Simulation summary

amorphous In-Ga-Zn-O (In:Ga:Zn = 2:3:1), O atom (bonded to 2 In and 1 Ga; 3.53 Å from the defect) at an O vacancy holding one H (charge -1; as H on metal; the missing O was bonded to 2 In and 2 Ga; nearest metals In at 1.6 Å, In at 2.1 Å, Ga at 2.2 Å, Ga at 2.3 Å and Zn at 3.4 Å); r²SCAN (remark: such values missed their lab check; a learned potential made the glass; metals trap two of the electrons, and in HSE06 such forms are almost never as stable as charge +1); ¹⁷O C_Q 4.07 MHz; electric-field-gradient (EFG) asymmetry η 0.46
amorphous In2O3, O atom (bonded to 4 In at 2.04 to 2.38 Å), defect-free, quenched sample 5; r²SCAN (remark: such values missed their lab check; a learned potential made the glass); ¹⁷O C_Q 3.55 MHz; electric-field-gradient (EFG) asymmetry η 0.67
amorphous In-Ga oxide (In:Ga = 1:5), O atom (bonded to 3 Ga; 3.51 Å from the defect) at interstitial H (charge -1; as a hydroxyl; nearest metals Ga at 2.3 Å, Ga at 2.8 Å, Ga at 2.8 Å, Ga at 2.8 Å and Ga at 3.2 Å); HSE06 on r²SCAN geometries (remark: such values missed their lab check; a learned potential made the glass; the structure isn't a minimum in HSE06; metals trap two of the electrons, and in HSE06 such forms are almost never as stable as charge +1); ¹⁷O C_Q 4.55 MHz
amorphous InGaO_x (In/Ga = 2/1), O atom (bonded to 2 In and 1 Ga at 1.81 to 2.28 Å), pristine structure from quench run 8; r²SCAN (remark: such values missed their lab check; a learned potential made the glass); ¹⁷O C_Q 5.01 MHz; electric-field-gradient (EFG) asymmetry η 0.52
amorphous InGaO_x (In/Ga = 1/1), O atom (bonded to 4 In at 2.12 to 2.26 Å), pristine structure from quench run 5; r²SCAN (remark: such values missed their lab check; a learned potential made the glass; the sign means little, as η is near 1); ¹⁷O C_Q 2.69 MHz; electric-field-gradient (EFG) asymmetry η 0.93
amorphous InZnO_x (In/Zn = 1/2), O atom (bonded to 2 In and 2 Zn; 2.92 Å from the defect) (the higher in coupling of 2 such) at an O vacancy (charge +2; the missing O was bonded to 2 In and 2 Zn; nearest metals Zn at 2.3 Å, Zn at 2.3 Å, In at 2.7 Å, In at 3.0 Å and Zn at 3.0 Å); LAK on r²SCAN geometries (remark: such values missed their lab check; a learned potential made the glass; the sign means little, as η is near 1); ¹⁷O C_Q -1.19 MHz
amorphous In-Ga-Zn-O (In:Ga:Zn = 5:1:3), O atom (bonded to 2 In and 1 Ga at 1.83 to 2.18 Å), pristine structure from quench run 5; HSE06 on r²SCAN geometries (remark: such values missed their lab check; a learned potential made the glass); ¹⁷O C_Q 5.67 MHz
amorphous GaZnO_x (Ga/Zn = 1/5), O atom (bonded to 4 Zn; 3.32 Å from the defect) at an O vacancy (charge +2; the missing O was bonded to 1 Ga and 2 Zn; nearest metals Ga at 2.4 Å, Zn at 2.7 Å, Zn at 2.7 Å, Zn at 2.7 Å and Zn at 2.8 Å); r²SCAN (remark: such values missed their lab check; a learned potential made the glass; the sign means little, as η is near 1); ¹⁷O C_Q 1.48 MHz; electric-field-gradient (EFG) asymmetry η 0.92
amorphous In-Ga-Zn oxide (In:Ga:Zn = 3:1:2), O atom (bonded to 4 In and 1 Zn; to 3 In and 1 Zn without the defect; 3.08 Å from the defect) at an O vacancy (charge 0; the missing O was bonded to 4 In; nearest metals In at 2.0 Å, In at 2.1 Å, In at 2.2 Å, In at 2.6 Å and Ga at 3.5 Å); LAK on r²SCAN geometries (remark: such values missed their lab check; a learned potential made the glass; includes a lasting rearrangement of the glass); ¹⁷O C_Q 2.79 MHz
amorphous GaZnO_x (Ga/Zn = 1/1), O atom (bonded to 1 Ga and 2 Zn; to 1 Ga and 3 Zn without the defect; 2.58 Å from the defect) at an O vacancy (charge 0; the missing O was bonded to 4 Zn; nearest metals Zn at 1.8 Å, Zn at 1.8 Å, Zn at 1.9 Å, Zn at 3.0 Å and Ga at 3.3 Å); HSE06 on r²SCAN geometries (remark: such values missed their lab check; a learned potential made the glass); ¹⁷O C_Q 4.89 MHz
amorphous In-Ga-Zn-O (In:Ga:Zn = 2:1:3), O atom (bonded to 1 In and 3 Zn at 1.98 to 2.14 Å), pristine structure from quench run 6; r²SCAN (remark: such values missed their lab check; a learned potential made the glass); ¹⁷O C_Q 2.28 MHz; electric-field-gradient (EFG) asymmetry η 0.09
amorphous In-Ga oxide (In:Ga = 1:2), O atom (bonded to 1 In and 2 Ga at 1.84 to 2.11 Å) (the higher in coupling of 2 such), defect-free, quenched sample 7; r²SCAN (remark: such values missed their lab check; a learned potential made the glass); ¹⁷O C_Q 4.04 MHz; electric-field-gradient (EFG) asymmetry η 0.57
amorphous GaZnO_x (Ga/Zn = 5/1), O atom (bonded to 3 Ga; 2.94 Å from the defect) at an O vacancy holding two H (charge 0; as two H on metals; the missing O was bonded to 3 Ga; nearest metals Ga at 1.7 Å, Ga at 1.9 Å, Ga at 2.3 Å, Ga at 3.3 Å and Ga at 3.4 Å); HSE06 on r²SCAN geometries (remark: such values missed their lab check; a learned potential made the glass); ¹⁷O C_Q 6.40 MHz
amorphous InZnO_x (In/Zn = 5/1), O atom (bonded to 3 In and 1 Zn at 1.89 to 2.23 Å), pristine structure from quench run 5; r²SCAN (remark: such values missed their lab check; a learned potential made the glass); ¹⁷O C_Q -1.88 MHz; electric-field-gradient (EFG) asymmetry η 0.68
amorphous In-Ga-Zn-O (In:Ga:Zn = 4:1:1), O atom (bonded to 4 In at 2.11 to 2.21 Å), pristine structure from quench run 5; r²SCAN (remark: such values missed their lab check; a learned potential made the glass); ¹⁷O C_Q 2.22 MHz; electric-field-gradient (EFG) asymmetry η 0.51
amorphous form of Ga2O3, O atom (neighbours Ga at 1.84 Å (which has 4 O), Ga at 1.86 Å (4 O), Ga at 1.87 Å (3 O); 2.72 Å from the defect) at interstitial H (charge -1; as H on metal; nearest metals Ga at 1.5 Å, Ga at 2.6 Å, Ga at 2.6 Å, Ga at 2.7 Å and Ga at 3.4 Å); LAK on r²SCAN geometries (remark: such values missed their lab check; a learned potential made the glass; usually not the lowest form at this charge); ¹⁷O C_Q 4.91 MHz; electric-field-gradient (EFG) asymmetry η 0.23